r²SCAN on r²SCAN+rVV10 geometries run on uncovered (111) face of platinum, surface Pt atom (bonded to 9 Pt, and to O of the adsorbate; 0.1 Å above the adsorbate-free surface's top heavy atom; one of 3 alike) beside the adsorbed product of the step OH* → O* + H* (earlier: OH is adsorbed alone), surface coverage 0.94 nm⁻² (remark: the program warned about the relaxation's electronic state; the product may have lower forms) finished: Q_Bader of Pt (ground state) = 0.21 e, q_Bader(Pt) with the core hole (hole charge included) = 0.21 e